Calculated properties

Task: estimate the B1WC result for BaPbCa2SbBiS (I4mm) (remark: doubtful: it includes the strain energy of another functional's geometry).
Answer: enthalpy of mixing ΔH_mix from the I4mm end members Ba2Ca2SbBiS and Pb2Ca2SbBiS -13.09 meV per atom